Calculated properties

We ran DFT (r2SCAN) on Mg₅RhPt₄ [P4/mmm] and found that its formation energy per atom is -0.82 eV/atom.
We ran r2SCAN+rVV10 on Fr₂EuH₄ [I4/mmm] and found that its formation energy per atom is -0.39 eV/atom.
When (H3O)Zr2(PO4)3 [C2] is calculated with DFT (r2SCAN), the formation energy per atom is -2.54 eV/atom.
When Y₄As₂PS [P2/m] is calculated with DFT (r2SCAN), the formation energy per atom is -1.99 eV/atom.
We ran r2SCAN+rVV10 on C₁₇H₁₀F₆N₂NiOS₂ [P1̄] and found that its formation energy per atom is -0.40 eV/atom.
We ran DFT (r2SCAN) on CuGa₅S₈ [C2] and found that its formation energy per atom is -0.79 eV/atom.
We ran DFT (r2SCAN) on Ca2RhO4 [Pbam] and found that its formation energy per atom is -2.27 eV/atom.
When HfZrFeRu [F4̄3m] is calculated with DFT (r2SCAN), the formation energy per atom is -0.41 eV/atom.
When ZrFe₄Al₈ [I4/mmm] is calculated with DFT (r2SCAN), the formation energy per atom is -0.38 eV/atom.
We ran DFT (r2SCAN) on La₂PdGa₇ [P4mm] and found that its formation energy per atom is -0.70 eV/atom.
We ran r2SCAN+rVV10 on Tl₄Y₃PaTe₈ [R3̄m] and found that its formation energy per atom is -1.10 eV/atom.
We ran DFT (r2SCAN) on MgNi2Al9 [I41/amd] and found that its formation energy per atom is -0.20 eV/atom.
When KBaCuBr₄ [P2₁/m] is calculated with r2SCAN+rVV10, the formation energy per atom is -1.73 eV/atom.
When CePdH₄ [Cmcm] is calculated with DFT (r2SCAN), the formation energy per atom is -0.53 eV/atom.
We ran DFT (r2SCAN) on Ru3PtAl4 [R-3m] and found that its formation energy per atom is -0.91 eV/atom.
When Ti₂PtCuGa₂ [P6̄m2] is calculated with DFT (r2SCAN), the formation energy per atom is -0.62 eV/atom.
When La₂MgCo₉ [R3m] is calculated with DFT (r2SCAN), the formation energy per atom is 0.06 eV/atom.
We ran DFT (r2SCAN) on NiCu [Pmmn] and found that its formation energy per atom is 0.05 eV/atom.
We ran DFT (r2SCAN) on CoGe13Si17P [Pm] and found that its formation energy per atom is 0.02 eV/atom.
We ran r2SCAN+rVV10 on C₁₂H₁₁ClN₄O₄ [P1̄] and found that its formation energy per atom is -0.23 eV/atom.
When K₃Sn(CO₃)(PO₄) [P2₁/m] is calculated with DFT (r2SCAN), the formation energy per atom is -2.05 eV/atom.
We ran DFT (r2SCAN) on Na₂Sc₂ZrS₆ [C2/m] and found that its formation energy per atom is -1.96 eV/atom.
We ran DFT (r2SCAN) on LaAgGa₂Al₄ [P4/mmm] and found that its formation energy per atom is -0.38 eV/atom.
When Tl₃Er₂TmS₆ [C2/m] is calculated with r2SCAN+rVV10, the formation energy per atom is -1.74 eV/atom.
When Cs2Rb6KF [P1] is calculated with DFT (r2SCAN), the formation energy per atom is -0.53 eV/atom.
We ran DFT (r2SCAN) on BaPdPtZn [R3m] and found that its formation energy per atom is -0.68 eV/atom.
When YRhCu [Cmcm] is calculated with DFT (r2SCAN), the formation energy per atom is -0.55 eV/atom.
We ran DFT (r2SCAN) on HfZrTi [P6̄m2] and found that its formation energy per atom is 0.02 eV/atom.
When HfZr₅C₅ [C2/m] is calculated with DFT (r2SCAN), the formation energy per atom is -0.94 eV/atom.
When NiIn₆Bi₂ [P6̄2m] is calculated with r2SCAN+rVV10, the formation energy per atom is 0.00 eV/atom.
We ran r2SCAN+rVV10 on CaIn₂Sb₂ [R3̄m] and found that its formation energy per atom is -0.57 eV/atom.
We ran DFT (r2SCAN) on SrNiPtGe₂ [I4̄m2] and found that its formation energy per atom is -0.65 eV/atom.